Calculated properties

Formula	Space group	Theory	Formation energy per atom [eV/atom]
Hf2Ge	I4/mcm	DFT-r2SCAN	-0.73